DFT results

ωB97M-V//r2SCAN+rVV10 with a CCSD(T) cluster correction gives the ligand transfer F* + AlCl(CH3)2 → CH3* + AlFCl(CH3), which hands CH3 to a top Si atom (originally bonded to 3 O and 1 F) on non-crystalline SiO$_2$ with 4.1 F atoms per square nanometre (lateral cell area of 1.45 nm²) (remark: r2SCAN+rVV10 missed its lab check on barriers; a higher saddle may lie on the way; one patch of a glass that a learned potential made) an energy barrier from the adsorbed state of 1.39 eV, an energy of the TS referenced to the separated reactants of 0.62 eV, an energy barrier of the back reaction from the adsorbed products of 1.88 eV and a highest overall barrier between any state and a later state, with the desorption step counted of 1.39 eV.
rev-vdW-DF2//r2SCAN+rVV10 gives the reaction PH3(g) + H* → PH2* + H2(g) (exchange with a surface group; the two bonds swap partners) at a surface Si atom on hydrogen-terminated Si(111) surface (1.15 nm² slab cell) (remark: not checked against measurements) an energy barrier measured from the adsorbed state of 1.98 eV, an apparent barrier referenced to separated reactants of 1.85 eV, a reverse barrier height with respect to the products in their adsorbed state of 2.23 eV and an energetic span δE, max(E$_j$ − E$_i$) with state j after state i, desorption included of 1.98 eV.
HSE06-D3(BJ)//r2SCAN+rVV10 gives the reaction N-H* + MoCl5 → N-MoCl4* + HCl at a full inhibitor layer of pinacolborane (bound by HBpin + H* → BC6H12O2* + H2; 1.7 per nm²) on amorphous Si$_3$N$_4$, surface groups: 4.3 NH$_2$/nm² + 4.3 NH/nm² (lateral cell area: 1.16 nm²) (remark: not checked against measurements; its edge-sharing tetrahedra may be unusually reactive; its electronic state is in doubt; one patch of a glass that a learned potential made; the slab has a lower form) a reaction barrier from the adsorbed state of 0.93 eV.
r2SCAN+rVV10 gives the reaction Si2H5* + H* → SiH2* + SiH4(g) (elimination from an adsorbed fragment; the group's SiH3 leaves with the other site's H, and its Si atom bonds to that site) at two bonded surface atoms (Ge-Si2H5 and Ge-H) on otherwise H-passivated Si(110) surface (periodic cell with a 1.25 nm² cross section) (remark: not checked against measurements; a lower path may exist) a barrier height ΔE‡ of 2.67 eV and a back-reaction barrier from the surface-bound products of 1.28 eV.